Simulation summary

formula  symmetry  system  functional  remark  result
Nb$_{2}$CN  Pmm2, orthorhombic  neutral Nb vacancy (next to 4 C and 2 N), 32-atom supercell  r2SCAN meta-GGA  -  density of states within about 0.4 eV of the Fermi level 0.420 states/eV per atom
GeSi$_{4}$C  P3m1, trigonal  neutral C vacancy, 24-atom supercell  r2SCAN meta-GGA  doubtful  density of states within about 0.4 eV of the Fermi level 0.139 states/eV per atom
LaPtIn  P$\bar{6}$2m, hexagonal  -  DFT (PBEsol)  -  density of states within about 0.4 eV of the Fermi level 0.662 states/eV per atom
ZnSiSb$_{2}$  P3m1, trigonal  Ga incorporated on the Si sublattice, 11.1% Ga substitution  DFT-LDA  -  density of states within about 0.4 eV of the Fermi level 0.245 states/eV per atom
Ti4Ni4Si3Ge  Pm  -  DFT (PBE)  -  density of states within about 0.4 eV of the Fermi level 0.568 states/eV per atom; energy of mixing from TiNiGe and TiNiSi in the Pnma structure 0.009 meV/atom
CdI2-type iron(II) iodide  -  neutral H interstitial, 27-atom supercell  r2SCAN meta-GGA  -  density of states within about 0.4 eV of the Fermi level 0.732 states/eV per atom; spin polarisation near the Fermi level -99.88 %; net spin moment of the cell 35 μB; largest spin moment on one atom 3.533 μB
α-tantalum hemicarbide  P$\bar{3}$m1, trigonal  -  LDA (VWN)  -  density of states within about 0.4 eV of the Fermi level 0.286 states/eV per atom
Ge$_{2}$Si$_{2}$C  R3m, rhombohedral  Ga incorporated on the Si sublattice (site 1 of 4), 8.33% Ga substitution  PBE+D3(BJ)  -  density of states within about 0.4 eV of the Fermi level 0.155 states/eV per atom
Hf8C5  R-3m  Zr substituting for Hf (3-fold site), 12.5% Zr  DFT (PBEsol)  -  density of states within about 0.4 eV of the Fermi level 0.419 states/eV per atom
silicon ditelluride  -  neutral Si-on-Te antisite in a sheet, 36-atom supercell  DFT (PBEsol)  doubtful  density of states within about 0.4 eV of the Fermi level 0.403 states/eV per atom
Cd3MgSe4  R-3m  neutral Cd vacancy (site 1 of 2), 32-atom cell  DFT (PBEsol)  -  density of states within about 0.4 eV of the Fermi level 0.454 states/eV per atom
AgPt$_{3}$Au$_{2}$  C2, monoclinic  Li incorporated on the Pt sublattice (site 2 of 3), 5.56% Li substitution  r2SCAN meta-GGA  -  density of states within about 0.4 eV of the Fermi level 0.678 states/eV per atom
LuLaTe$_{6}$  -  neutral Te vacancy (next to 2 Lu and 4 Te) in a sheet, 32-atom supercell  PBE+D3  doubtful  density of states within about 0.4 eV of the Fermi level 0.270 states/eV per atom
HfTaZr$_{2}$Nb$_{4}$W$_{4}$  Pmm2, orthorhombic  -  DFT (PBEsol)  -  density of states within about 0.4 eV of the Fermi level 0.730 states/eV per atom; energy of mixing from HfZrNb2W2 and TaZrNb2W2 in the Pmma structure -2.631 meV/atom
Nb2Cd3P4  P-43m  -  r2SCAN meta-GGA  -  density of states within about 0.4 eV of the Fermi level 0.553 states/eV per atom
cubic zirconium nitride  -  C incorporated on the N sublattice, site fraction 1/16  DFT (PBEsol)  -  density of states within about 0.4 eV of the Fermi level 0.311 states/eV per atom
Pt$_{2}$B  P6$_{3}$/mmc, hexagonal  -  WC  -  density of states within about 0.4 eV of the Fermi level 0.516 states/eV per atom
Ni2B  I4/mcm  neutral B interstitial, 24-atom cell  DFT (PBE)  -  density of states within about 0.4 eV of the Fermi level 0.479 states/eV per atom
TiMoC$_{2}$  R$\bar{3}$m, rhombohedral  neutral Ti-on-Mo antisite, 28-atom supercell  DFT (PBE)  -  density of states within about 0.4 eV of the Fermi level 0.363 states/eV per atom
RuPdZnPb  P4mm, tetragonal  neutral Pb-on-Ru antisite, 32-atom supercell  r2SCAN meta-GGA  -  density of states within about 0.4 eV of the Fermi level 0.470 states/eV per atom
YCoGa$_{5}$  P4/mmm, tetragonal  Fe incorporated on the Co sublattice, site fraction 1/4  r2SCAN+rVV10  -  density of states within about 0.4 eV of the Fermi level 0.306 states/eV per atom
W2MoCrN4  P-3m1  neutral W vacancy, 32-atom cell  r2SCAN meta-GGA  -  density of states within about 0.4 eV of the Fermi level 0.294 states/eV per atom; spin polarisation near the Fermi level -4.38 %
Ni2P  P31m  -  DFT-LDA  -  density of states within about 0.4 eV of the Fermi level 0.563 states/eV per atom
FeSc2S4  Fd-3m  -  MS2  doubtful  density of states within about 0.4 eV of the Fermi level 0.389 states/eV per atom; spin polarisation near the Fermi level -98.07 %